formula	system	theory	F-C distance at the transition state (a bond that the reaction breaks) [Å]	lower bound on the transition state's imaginary frequency [cm-1]
adsorbate-free wurtzite-type ZnO(10-10)	etch step CH2F2(g) → CH2F (on 1 O and 1 Zn) + F (on 1 Zn), with the surface's Zn-O formed, and Zn-O parted (CH2F2 breaking its C-F bond), cell area 1.34 nm²	r2SCAN+rVV10	1.93	412